Calculated properties

* rhenium adatom on palladium (111): DFT-PBEsol (remark: the same calculation in r2SCAN+rVV10 missed its lab check on barriers; functionals disagree on its spin) lowest-barrier direction's hop activation energy 0.081 eV
* rhenium adatom on nickel (111): r2SCAN+rVV10 (remark: this method missed its lab check on barriers; functionals disagree on its spin) lowest-barrier direction's hop activation energy 0.091 eV
* single Al adatom on Au(111) with both in-plane lattice constants reduced by 3%: RPBE (remark: not checked against measurements) lowest-barrier direction's hop activation energy 0.063 eV, activation barrier for atomic exchange between the adatom and the surface layer 0.126 eV
* aluminum adatom on silver (100): RPBE (remark: the same calculation in r2SCAN+rVV10 missed its lab check on barriers) lowest-barrier direction's hop activation energy 0.530 eV, activation barrier for atomic exchange between the adatom and the surface layer 0.212 eV
* isolated Ge adatom on single-layer WS₂: HSE06//r2SCAN+rVV10 (remark: the same calculation in r2SCAN+rVV10 missed its lab check on barriers) lowest-barrier direction's hop activation energy 0.423 eV
* single adsorbed copper atom on a pseudomorphic copper double layer supported on Pt(111): DFT-PBEsol (remark: not checked against measurements; a lower route may have been missed; it's partly embedded in the top layer; the added element's arrangement is assumed) lowest-barrier direction's hop activation energy 0.180 eV
* single Ag atom adsorbed on the Ta(110) surface at a biaxial tensile strain of 1.5%: RPBE (remark: not checked against measurements) lowest-barrier direction's hop activation energy 0.240 eV
* sulfur adatom on aluminum (100): r2SCAN+rVV10 (remark: this method missed its lab check on barriers) lowest-barrier direction's hop activation energy 0.167 eV
* isolated In adatom on H-covered Ru(0001) (1 ML H, fcc sites): rev-vdW-DF2 (remark: the same calculation in r2SCAN+rVV10 missed its lab check on barriers) lowest-barrier direction's hop activation energy 0.064 eV
* isolated Pd atom on TiN(111) capped with a complete layer of O on the lattice sites of the next N layer: rev-vdW-DF2 (remark: the same calculation in r2SCAN+rVV10 missed its lab check on barriers; an idealized termination) lowest-barrier direction's hop activation energy 0.137 eV
* indium adatom on molybdenum (100): r2SCAN+rVV10 (remark: this method missed its lab check on barriers; the slab's magnetism may be an artefact) lowest-barrier direction's hop activation energy 0.812 eV, activation barrier for atomic exchange between the adatom and the surface layer 1.343 eV
* isolated In adatom on single-layer WSe₂: r2SCAN+rVV10 (remark: this method missed its lab check on barriers) lowest-barrier direction's hop activation energy 0.105 eV
* a single Bi adatom on Si(111), with one F on each top Si atom: r2SCAN+rVV10 (remark: this method missed its lab check on barriers; the search for paths was incomplete; the adatom is metastable, as it's lower once it enters or rearranges the surface; an idealized termination) lowest-barrier direction's hop activation energy 0.010 eV
* Fe monomer on bare NiAl(110): RPBE (remark: the same calculation in r2SCAN+rVV10 missed its lab check on barriers) lowest-barrier direction's hop activation energy 0.399 eV, adatom migration barrier for hopping in the second most favourable direction 0.437 eV
* Cr monomer on bare MgO(100): DFT-PBEsol (remark: the same calculation in r2SCAN+rVV10 missed its lab check on barriers) lowest-barrier direction's hop activation energy 0.245 eV
* a single Na adatom on bare GaN(10-10): r2SCAN+rVV10 (remark: this method missed its lab check on barriers; may depend on the cell and k-mesh) lowest-barrier direction's hop activation energy 0.117 eV